InPd$_{6}$Pt$_{2}$ (space group Immm) by DFT-PBEsol -> calculated band-gap energy 0.00 eV
rock-salt GaTe (space group Fm-3m), (001) surface, 11.6 Å film by DFT (LDA) -> near-Fermi-level density of states (DOS, window half-width ≈ 0.2 eV) 0.379 states/eV per atom
In$_{2}$Ni$_{6}$SbSn (space group Pmm2), neutral vacancy on the nickel sublattice (V$_{\mathrm{Ni}}$) (next to 2 In, 6 Ni, 2 Sb and 1 Sn), 30-atom cell by DFT-r2SCAN -> near-Fermi-level density of states (DOS, window half-width ≈ 0.4 eV) 0.573 states/eV per atom
GaAl3PSb3 (space group R3m), (11-20) surface, 10.6 Å film by r2SCAN+rVV10 -> electron affinity 4.30 eV
AgBaSn (space group P4/nmm) by TM -> near-Fermi-level density of states (DOS, window half-width ≈ 0.4 eV) 0.658 states/eV per atom
AgO$_{6}$V$_{2}$ (space group P-1), (100) surface, 13.8 Å film by DFT-HSE06 -> total magnetic moment per atom 0.11 μB per atom
CaGeMg (space group Pnma), arsenic-for-germanium substitution (As$_{\mathrm{Ge}}$), 1 in 8 by PET-OMat-S (machine-learned potential) -> substitutional energy -0.77 eV
C$_{2}$NiTi$_{4}$ (space group Cmcm), iron-for-nickel substitution (Fe$_{\mathrm{Ni}}$), 1 in 6 by DFT-HSE06 -> near-Fermi-level density of states (DOS, window half-width ≈ 0.4 eV) 0.359 states/eV per atom
La$_{3}$SSe$_{2}$ (space group P-3m1), neutral interstitial selenium (Se$_{\mathrm{i}}$), 24-atom cell, from the pure elements by r2SCAN+rVV10 (remark: doubtful: it includes the strain energy of another functional's geometry) -> formation energy E$_{f}$ 0.10 eV
MoSeTe (space group P6$_{3}$mc), free-standing 2D crystal, 1 layer by r2SCAN+D3(BJ) (remark: doubtful) -> electron affinity 3.54 eV
C$_{3}$N$_{2}$Ti$_{6}$ (space group C2/m) by DFT-HSE06 -> near-Fermi-level density of states (DOS, window half-width ≈ 0.4 eV) 0.285 states/eV per atom
Cu$_{2}$In$_{5}$Sr (space group C2/m), (001) surface, 8.1 Å film by DFT-r2SCAN -> average nearest-neighbor distance 2.702 angstrom, distance between the top and bottom atomic planes of the slab 6.735 angstrom, shortest interatomic distance 2.600 angstrom